DFT results

With PBEsol, we obtain for a CdHg2Zn2Se5(100) slab (Imm2) (d_slab = 8.3 Å) a surface energy per unit area of 0.28 J/m2.
Calculations on a HfNi7As2(100) slab (I4/mmm) (d_slab = 3.7 Å) with PBEsol yield a density of states N(E) averaged over approximately E_F ± 0.2 eV of 0.490 states/eV per atom.
Calculations on TlMnAsI6 (P312) with PBEsol+DMFT yield a largest persistent d-electron local moment in the paramagnet of 4.841 μ_B and a largest equal-time local magnetic moment of any d shell of 4.857 μ_B.
With r2SCAN+SOC, we obtain for neutral Ta_Te (site 2 of 3) in TaW3S5Te3 (Pm) (supercell of 24 atoms) a density of states N(E) averaged over approximately E_F ± 0.4 eV of 0.160 states/eV per atom.